At the r²SCAN with semicore states level, an O atom (bonded to 1 In, 1 Ga and 2 Zn at 1.88 to 2.27 Å) in melt-quenched amorphous InGaZnO4 (quench rate 3 K/ps) (quenched, defect-free, sample ID 7) (remark: such values missed their lab check; a learned potential made the glass) shows a ¹⁷O QCC (C_Q) of -2.95 MHz.